Formula	Symmetry	System	Theory	Closest fluorine–phosphorus distance, charge state +1 [Å]
AlGa₃P₄	P4̄3m, No. 215	fluorine in an interstitial position (Fᵢ), an ordered alloy	DFT (r2SCAN)	1.75